Computed values

When an H-occupied O vacancy in amorphous In-W oxide with In:W = 5:1 (mean value over the sites) is calculated with HSE06 (remark: a learned potential made the glass; not checked against measurements; leaves out levels buried in the valence band, so may be too shallow; some of its traps are shallow in r2SCAN, and may ionise in a larger cell), the filled KS defect level vs. CBM, q = -1 is -1.19 eV.
When an O vacancy holding one H in amorphous In-Sn-Zn oxide (In:Sn:Zn = 4:1:1) (mean over sites) is calculated with HISS (remark: a learned potential made the glass; not checked against measurements; leaves out levels buried in the valence band, so may be too shallow; some of its traps are shallow in r2SCAN, and may ionise in a larger cell), the filled KS defect level vs. CBM, q = -1 is -1.02 eV.
When an H-occupied O vacancy in amorphous In-Sn oxide with In:Sn = 9:1 (mean value over the sites) is calculated with r2SCAN (remark: a learned potential made the glass; not checked against measurements; leaves out levels buried in the valence band, so may be too shallow; some of its traps are shallow in r2SCAN, and may ionise in a larger cell), the filled KS defect level vs. CBM, q = -1 is 0.06 eV.
When an O vacancy holding one H in amorphous In-Sb oxide (In:Sb = 5:1) (mean over sites) is calculated with HSE06 (remark: a learned potential made the glass; not checked against measurements; leaves out levels buried in the valence band, so may be too shallow; some of its traps are shallow in r2SCAN, and may ionise in a larger cell), the filled KS defect level vs. CBM, q = -1 is -0.86 eV.